DFT results

Sb1 Te1 (P63/mmc), input structure: wurtzite (B4) by GGA-PBE (remark: doubtful: it includes the strain energy of another functional's geometry) -> energy relative to the P-3m1 structure 309.7 meV/atom
O3 Y2 (P6/mmm), relaxed from P321 by GGA-PBE -> energy relative to the P-3m1 structure 139.2 meV/atom
ordered Hg0.5Zn0.5Se (P-4m2) by PET-OMat-S (machine-learned potential) (remark: doubtful: it includes the strain energy of another functional's geometry) -> energy relative to the P-3m1 structure -126.7 meV/atom
ordered CdSe0.5Te0.5 (R3m) by r²SCAN+rVV10 (remark: doubtful: it includes the strain energy of another functional's geometry) -> energy relative to the P-3m1 structure -91.36 meV/atom
Bi1 Te1 (P63/mmc), input structure: wurtzite (B4) by PBE+D3(BJ) -> energy relative to the P-3m1 structure 373.3 meV/atom
TaNbC2 (R-3m) by PET-OMat-S (machine-learned potential) -> energy relative to the P-3m1 structure -6.48 meV/atom
Si2 Sn1 (Fm-3m) by PBEsol+SOC (remark: doubtful: it includes the strain energy of another functional's geometry) -> energy relative to the P-3m1 structure 515.2 meV/atom
SiSn (F-43m) by revTPSS (remark: doubtful: it includes the strain energy of another functional's geometry) -> energy relative to the P-3m1 structure -77.58 meV/atom
Na2NiO2 (P21/m) by PBE+U (remark: doubtful: it includes the strain energy of another functional's geometry) -> energy relative to the P-3m1 structure -144.6 meV/atom
La2 O3 (P6/mmm), relaxed from P321 by PW91 (remark: doubtful: it includes the strain energy of another functional's geometry) -> energy relative to the P-3m1 structure 226.9 meV/atom
Cd1 Mn1 Te2 (I-42d) by r²SCAN (remark: not the ground state; doubtful: it includes the strain energy of another functional's geometry) -> energy relative to the P-3m1 structure -132.6 meV/atom
Ir1 Mo1 (Pm-3m) by WC (remark: doubtful: it includes the strain energy of another functional's geometry) -> energy relative to the P-3m1 structure 237.9 meV/atom
zinc-blende CuI by PBE+D2 -> energy relative to the P-3m1 structure 8.28 meV/atom
Ta1 Ti1 (Cmmm) by EAM (force field) -> energy relative to the P-3m1 structure -21.48 meV/atom
ordered Sn0.5Ge0.5 (P63/mmc) by GGA-PBE (remark: doubtful: it includes the strain energy of another functional's geometry) -> energy relative to the P-3m1 structure 68.71 meV/atom
Ni1 S1 (Fm-3m) by GGA-PBEsol (remark: doubtful: it includes the strain energy of another functional's geometry) -> energy relative to the P-3m1 structure 67.84 meV/atom
Bi1 Se1 (Fm-3m) by MACE-MPA-0 (machine-learned potential) (remark: doubtful: it includes the strain energy of another functional's geometry) -> energy relative to the P-3m1 structure 154.2 meV/atom